Calculated properties

Formula & System & Theory & Remark & ¹⁷⁷Hf Fermi contact hyperfine interaction [MHz] & ¹⁷⁷Hf dipolar HFC A$_{dip}$ (A∥ = A$_{iso}$ + 2A_dip) [MHz] \\
\hline
m-HfO$_2$ & W–O complex (W$_{Hf}$–O$_{i}$), charge -1, spin 1/2, about C1 symmetry, nucleus: Hf with 7 O at 2.03 to 2.32 Å, 3.4 Å from the atom with the most spin, mean of 2 alike & PBEsol on HSE06 geometries & hardly checked against measurements for such a metal; the isotropic part lacks core polarization & 11.8 & 0.53 \\